Computed values

formula	symmetry	case	method	remark	result	lab value
orthorhombic La$_2$OS$_2$	Pnma	(010) surface plane, 6.1 Å thin film	PET-MAD-S 1.6 (machine-learned potential)	-	specific surface energy 0.94 J m⁻²	-
orthorhombic silicon carbide	Pmma	-	r2SCAN	-	DOS near E$_F$ (about ±0.4 eV) 0.138 states/eV per atom	-
trigonal GaB$_2$Al$_3$As$_6$	P31m	-	WC	doubtful	effective mass of electrons 0.11 mₑ	-
KSn2Cl5	No. 69	rubidium-on-potassium substitution, 1 out of 4	r2SCAN	-	a-axis length 11.38 Å; lattice constant b 11.38 Å; unit-cell parameter c 14.15 Å; average bond length at the dopant site (10 nearest neighbors) 3.465 Å; change in average atomic volume 1.155 %	-
magnesium germanide	-	thin film exposing the (111) face, approximately 11 Å thick, with Be on the outermost Mg sites	PBEsol	-	nearest-neighbor distance averaged over all atoms 2.681 Å; separation of the outermost nuclei along the surface normal 7.715 Å; nearest-neighbor distance between a substituted site and the rest of the film 2.600 Å	-
trigonal WZrSe$_2$Te$_2$	P3m1	-	r2SCAN+rVV10	-	DOS near E$_F$ (about ±0.4 eV) 0.391 states/eV per atom	-
trigonal Sn$_3$SSe$_5$	P3m1	neutral Se vacancy defect (v$_\text{Se}$) (site 1 of 5), 36-atom simulation cell, with respect to the elemental phases	PBEsol+D3(BJ)	doubtful: it includes the strain energy of another functional's geometry	formation enthalpy 1.55 eV	-
cubic Pd$_3$CaO$_4$	Pm-3n	N replacing O (N$_\text{O}$), substitution level 1/16	PBE	doubtful	DOS near E$_F$ (about ±0.4 eV) 0.248 states/eV per atom	-
tetragonal AlRe$_2$	I4/mmm	Mn replacing Re (Mn$_\text{Re}$), substitution level 1/18	SevenNet-l3i5 (machine-learned potential)	-	energy of substitution -0.02 eV	-
delta-tungsten mononitride	-	(11-20) surface plane, 11.5 Å thin film	WC	-	WF 4.55 eV	WN (phase not stated): work function 5 eV (capacitor top electrode material)
hexagonal Al$_3$Zr$_{10}$Sb$_3$	P-62m	-	PBE	-	DOS near E$_F$ (about ±0.4 eV) 0.664 states/eV per atom	-
monoclinic MnCd$_4$S$_5$	Cm	neutral Cd vacancy defect (v$_\text{Cd}$) (site 4 of 4), supercell of 30 atoms	PBEsol	doubtful: the moment doesn't fit the electron count, so bands are partly filled on this k-mesh	computed HOMO-LUMO gap 0.000 eV	-
InAlS3	R32	-	LDA	-	directional harmonic mean hole mass ⟨1/m$_h$*⟩⁻¹ 0.632 mₑ; polycrystalline shear modulus in the Voigt-Reuss-Hill approximation 38.42 GPa; isotropic Young's modulus in the Voigt–Reuss–Hill (VRH) scheme 101.6 GPa; second-order elastic constant C$_{11}$ 157.9 GPa; second-order elastic constant C$_{12}$ 80.10 GPa; second-order elastic constant C$_{13}$ 58.98 GPa	-
TaSSe	P21/m	sheet, 1 layer	PBE+D3(BJ)	-	DOS near E$_F$ (about ±0.2 eV) 0.494 states/eV per atom	-
monoclinic W$_2$SSe$_3$	P2/m	two-dimensional structure, 2 monolayers	HSE06@PBE	-	CBM depth below vacuum 3.61 eV	-
rhombohedral B$_2$NP	R3m	(11-20) surface plane, 5.8 Å thin film	PBEsol	-	computed lowest direct bandgap 1.103 eV	-